Simulation summary

Mo<sub>2</sub>WSi<sub>6</sub> (001) [C222], 6.5 Å thick / DFT (LDA) / mean distance to the closest neighbouring atom: 2.510 angstrom / distance between the top and bottom atomic planes of the slab: 4.452 angstrom / minimum atomic pair distance r<sub>min</sub>: 2.431 angstrom
Pb4C3Ge [P-4m2] / DFT-r2SCAN (remark: doubtful: the average over energy may be far from the value at the Fermi level itself, and can even change the other way) / DOS near E<sub>F</sub> (about ±0.4 eV): 0.206 states/eV per atom
ordered Cd<sub>0.25</sub>Zn<sub>0.75</sub>S, slab model of the (11-20) surface, thickness t ≈ 8 Å (ordered-cell indices), O substitution at the outermost S sites / HSE06@PBE / electron affinity (EA): 3.78 eV
SnTiS<sub>4</sub> [P-3m1], neutral S-on-Sn antisite, 24 atoms per supercell / B3LYP / theoretical widest DOS gap near the Fermi level E<sub>F</sub>: 1.508 eV / theoretical energy of the lowest unoccupied state relative to the highest occupied state: 1.508 eV
AgGaO<sub>2</sub> (silver gallium oxide) [P3m1], (11-20) slab, 4.6 Å thick / DFT-PBE (remark: doubtful: it includes the strain energy of another functional's geometry) / surface formation energy: 0.15 J/m2
Fe, (001) film, about 7 Å thick / WC / net spin moment: 2.60 μB/atom
SnS (tin monosulfide) [Pnma], (010) slab, 4.0 Å thick / DFT-PBE / electron affinity (EA): 3.89 eV [expt.: SnS (Pnma): electron affinity = 3.65 eV (single crystal, 300 K, XPS and IPES)]
Al<sub>2</sub>CuCo [P4/mmm] / DFT-PBE / net spin moment: 0.12 μB/atom
rock-salt titanium nitride / PET-OMat-S (machine-learned potential) / ΔE<sub>f</sub>: -1.78 eV atom⁻¹ [expt.: formation enthalpy = -80.5 kcal/mol, or -1.75 eV/atom (face-centred cubic)]
ordered Sn<sub>0.5</sub>Ge<sub>0.5</sub>Te [Cm], Al-for-Sn substitution, 1 out of 9 / PET-OMAD-S (machine-learned potential) (remark: doubtful: the cells may differ in a second way, such as a distortion that only some of them made, so their differences needn't come from the stated change) / ΔE<sub>sub</sub>: 0.23 eV
Li2CdGeSe4 [I-42m], Zn substituting for Cd, 1 in 5 / r2SCAN+D3(BJ)-ATM / ΔE<sub>sub</sub>: -0.01 eV
PtCu6 [C2/m] / MEAM (force field) (remark: without LO-TO splitting) / maximum zone-center phonon frequency (no LO-TO splitting): 210 1/cm
LaAg<sub>3</sub> [Fm-3m] / DFT-PBEsol / elastic stiffness constant C<sub>11</sub>: 78.72 GPa / elastic stiffness constant C<sub>12</sub>: 74.05 GPa / elastic stiffness constant C<sub>44</sub>: -2.90 GPa / Γ-point frequency of the computational cell's topmost phonon branch: 138.7 1/cm
MoGeSi [Pmn21] / MACE-MPA-0 (machine-learned potential) / bulk modulus B<sub>0</sub>: 190 GPa
SnGe3 [P3m1] / PW91 (remark: doubtful: it includes the strain energy of another functional's geometry) / ΔE<sub>f</sub>: 0.06 eV atom⁻¹
wurtzite GaP [P63mc], (10-10) surface, 16.6 Å film / DFT-r2SCAN / electron affinity (EA): 3.77 eV [expt.: GaP (F-43m): electron affinity = 4 eV (300 K)]
InAl<sub>5</sub>P<sub>6</sub> (010) [Cm], 17.6 Å thick / DFT-PBEsol / electron affinity (EA): 4.58 eV
MgSiN2, (110) film, about 10 Å thick (on the ordered crystal's own axes), with Be for the outermost Mg / HSE06@PBE / theoretical energy gap: 4.19 eV
Ag2S [P43212], (100) surface, 8.9 Å film / DFT (LDA) / electron affinity (EA): 4.86 eV [expt.: Ag2S (P21/c): electron affinity = 3.66 eV]
Te<sub>2</sub>Se [C2] / r2SCAN+rVV10 / theoretical energy gap: 0.57 eV
Ag2GeO3 [Pmmn], (100) surface, 9.1 Å film / DFT-PBEsol / work function Φ: 5.44 eV
ZrNb3C4 [R-3m], W substituting for Zr, 1 in 4 / DFT-PBEsol / cell length a: 3.167 angstrom / length of lattice vector c: 31.03 angstrom / average of the 6 shortest interatomic distances from the doping site: 2.218 angstrom / atomic volume change ΔΩ/Ω<sub>0</sub>: -1.452 %
Al2InGa3As2N4 [P1] / DFT-PBEsol (remark: doubtful) / average high-frequency dielectric constant: 8.951 / zero-frequency electronic refractive index (directional average): 2.992
wurtzite gallium arsenide (10-10) [P6<sub>3</sub>mc], 13.9 Å thick / DFT-PBEsol / electron affinity (EA): 4.08 eV [expt.: GaAs (F-43m): electron affinity = 4.07 eV (p-type)]